Computed values

interstitial C in the subsurface region of the Al-terminated γ-TiAl (110) surface, indices of the four-atom cell, 1.5 C atoms/nm², most stable site 2.15 to 5 Å deep
functional: rev-vdW-DF2
height of the carbon atom over the uppermost atoms of the pristine surface: -5.50 Å
nearest-neighbor C–Al distance: 2.06 Å
nearest-neighbor C–Ti distance: 2.06 Å
net Bader charge of C: -2.47 e

the transition state for diffusion of C into the Al-terminated θ-CuAl2(001) surface, 1.4 C atoms/nm², between its most stable site on the surface and that up to 2.15 Å deep
functional: rev-vdW-DF2
remark: the highest saddle may be that of a move along the surface
height of the carbon atom over the uppermost atoms of the pristine surface: 0.68 Å
net Bader charge of C: -1.79 e

adsorbed C on the (0001) surface of ferromagnetic Co, 2.1 C/nm², most stable site
functional: rev-vdW-DF2
height of the carbon atom over the uppermost atoms of the pristine surface: 1.01 Å
nearest-neighbor C–Co distance: 1.78 Å
net Bader charge of C: -0.57 e
shift in the total slab moment: -2.0 μB

transition state for C penetration into the Ti(0001) surface, C at 1.9 at./nm², between its strongest binding sites on the surface and within 2.15 Å below it
functional: rev-vdW-DF2
remark: magnetic, but relaxed without spin
height of the carbon atom over the uppermost atoms of the pristine surface: -0.14 Å
nearest-neighbor C–Ti distance: 1.99 Å
net Bader charge of C: -1.81 e